Computed values

formula & space group & system & method & remark & E_vac − EF [eV] \\
\hline
NbP & I4_1md & (110) surface plane, 4.7 Å film & PW91 & - & 4.70 \\
MnFe5 & P2/m & (100) surface plane, 9.6 Å film & DFT-PBEsol & doubtful & 4.17 \\
InTe & - & (001) slab, about 9 Å thick, with Zn for the outermost In & AM05 & - & 4.42 \\
Ag3Al4 & C2/m & (100) surface plane, 17.2 Å film & DFT-PBEsol & - & 4.21 \\
L12 LaPd3 & Pm-3m & (111) surface, 7.2 Å film & DFT-PBE & - & 3.56 \\
TlIn & R-3m & (11-20) surface plane, 5.2 Å film & revPBE & - & 3.43 \\
TiReSi & P-62m & (10-10) surface plane, 7.9 Å film & DFT (r2SCAN) & - & 4.57 \\
Ta2PdSe6 & C2/m & nanosheet, 1 layer & PBE+D3(BJ) & - & 5.11 \\